Computed values

When Pd₂InSn (space group Imma) is calculated with r2SCAN meta-GGA, the maximum ρλ over the transport axes is 16.8 ×10⁻¹⁶ Ω m².
We ran r2SCAN meta-GGA on Pd₂CuAl (space group Fm-3m) and found that its absorption cross section per unit volume of a small sphere in water from 400 to 700 nm is 29 μm²/μm³ and its absorption cross section per unit volume of a small sphere in water from 700 to 1350 nm is 5.1 μm²/μm³.
When SrFe2(SO3)4 (space group P2/m) is calculated with r²SCAN+U, the atomic volume is 13.8 Å³ per atom.
We ran r2SCAN meta-GGA on the 193Ir Mössbauer spectrum of TiV2Ir5 (space group Pbam) and found that its mean isomer shift δ with respect to metallic iridium is 0.91 mm/s.
Experiment gives BiO(IO3) (Pca21) an optical gap of 3.13 eV (orthorhombic, powder, indirect, Tauc plot, UV-vis diffuse reflectance). We ran HSE06 hybrid DFT on BiO(IO₃) (space group Pca2₁) and found that its calculated direct gap Eg^dir is 3.81 eV, its bandgap calculated with spin–orbit coupling (SOC) is 3.30 eV and its calculated minimum vertical band gap in the presence of SOC is 3.55 eV.
We ran r2SCAN meta-GGA on CsGdMo₂O₈ (space group P2/c) and found that its net spin moment is 0.00 μB/atom.
We ran r²SCAN+U on NaTlNpBr₆ (space group P-31c) and found that its atomic volume is 37.4 Å³ per atom.
When ScPdPtGa (space group F-43m) is calculated with r2SCAN meta-GGA, the nearest-neighbour Pd–Ga distance is 2.75 Å and the nearest-neighbour Sc–Pt distance is 2.75 Å.
We ran r2SCAN meta-GGA on SrMnIrAs2 (space group I-4m2) and found that its ħω_p is 2.49 eV, its root-mean-square Fermi velocity is 3.30 ×10⁵ m/s, its product of resistivity and mean free path is 27.9 ×10⁻¹⁶ Ω m², its minimum plasma frequency is 2.08 eV, its maximum plasma frequency is 2.66 eV and its product of resistivity and electron mean free path along the most favourable axis is 24.4 ×10⁻¹⁶ Ω m².
We ran r²SCAN+rVV10 on Ba₂SrBi₂ (space group P4/mbm) and found that its DOS at EF with SOC is 0.17 per eV per atom.
We ran r2SCAN meta-GGA on La₃Au₉In₂ (space group Immm) and found that its L* (CIELAB colour) is 82, its a* is -1, its CIE 1976 b* coordinate is 12 and its C* is 12.
When La₂CoIr₃P₄ (space group P-4m2) is calculated with r2SCAN meta-GGA, the La 5d orbital occupancy per atom is 2.3, the DOS-weighted average of E − EF over occupied La 5d states is -3.21 eV, the La 4f orbital occupancy per atom is 0.2, the DOS-weighted average of E − EF over occupied La 4f states is -2.09 eV, the Co 3d orbital occupancy per atom is 7.9 and the DOS-weighted average of E − EF over occupied Co 3d states is -2.06 eV.
When LaCoF5 (space group C2/c) is calculated with r²SCAN+U, the F 2p orbital occupancy per atom is 5.6 and the F 2p-band center vs. VBM (occupied states) is -3.76 eV.
When the 99Ru Mössbauer spectrum of YbRuIrGe2 (space group I-4m2) is calculated with r2SCAN meta-GGA, the Ru isomer shift relative to Ru metal is -0.51 mm/s, the Ru Mössbauer quadrupole coupling constant e²qQ is 0.08 mm/s, the electric field gradient Vzz at Ru is 1.09 ×10²¹ V/m² and the asymmetry parameter of the electric field gradient at Ru is 0.00.
When RuO2 (space group Pbcn) is calculated with r2SCAN meta-GGA, the absorption cross section per unit volume of a small sphere in water from 400 to 700 nm is 25 μm²/μm³ and the absorption cross section per unit volume of a small sphere in water from 700 to 1350 nm is 6.6 μm²/μm³.
When Y₃Ir₉Sn₃Si₂ (space group P-62m) is calculated with r2SCAN meta-GGA, the density of states at the Fermi energy is 0.29 per eV per atom.
We ran r²SCAN+rVV10 on SrLaAgTe2Se (space group Cmcm) and found that its K/G is 1.90, its longitudinal wave speed cL is 3.51 km/s, its speed of sound (transverse waves) is 1.95 km/s, its vm is 2.17 km/s, its Debye temperature (ΘD) is 207 K and its minimum lattice thermal conductivity is 0.42 W m⁻¹ K⁻¹.
When MoMn3N (space group Pm-3m) is calculated with r2SCAN meta-GGA, the nearest-neighbour Mn–N distance is 1.96 Å and the nearest-neighbour Mo–Mn distance is 2.77 Å.
When Sr₂ZnSbAs (space group Cmc2₁) is calculated with r²SCAN + spin-orbit coupling, the energy separation of the spin-split valence bands is 14 meV, the valence-band spin-splitting strength αv is 0.69 eV Å and the conduction band spin-splitting energy is 5 meV.
We ran r2SCAN meta-GGA on Sc3RhPdGa3Ge (space group P-6) (remark: metallic, and in good metals electrons carry most of the heat) and found that its K/G is 2.36, its longitudinal wave speed cL is 5.21 km/s, its speed of sound (transverse waves) is 2.71 km/s, its vm is 3.03 km/s, its Debye temperature (ΘD) is 349 K and its minimum lattice thermal conductivity is 0.88 W m⁻¹ K⁻¹.
We ran r²SCAN+rVV10 on C7H13N3 (space group P-1) and found that its average Bader volume per C atom is 7.4 Å³, its average Bader volume per H atom is 6.3 Å³ and its average Bader volume per N atom is 13.2 Å³.
We ran r2SCAN meta-GGA on Ir6Al2B (space group Fm-3m) (remark: metallic, and in good metals electrons carry most of the heat) and found that its K/G is 2.13, its longitudinal wave speed cL is 5.35 km/s, its speed of sound (transverse waves) is 2.87 km/s, its vm is 3.21 km/s, its Debye temperature (ΘD) is 401 K and its minimum lattice thermal conductivity is 1.1 W m⁻¹ K⁻¹.
When K₂NaGaAs₂ (space group Ibam) is calculated with r²SCAN+rVV10 shifted to the HSE06 gap, the refractive index for 589 nm light polarised parallel to the a-axis is 3.18, the real part of the refractive index for E ∥ b at 589 nm is 3.22 and the refractive index for 589 nm light polarised parallel to the c-axis is 3.39.
We ran r2SCAN meta-GGA on Ca₅Rh₂Au (space group I4/mcm) and found that its distance between nearest rhodium atoms is 2.66 Å, its nearest-neighbour Ca–Rh distance is 2.95 Å and its nearest-neighbour Ca–Au distance is 3.26 Å.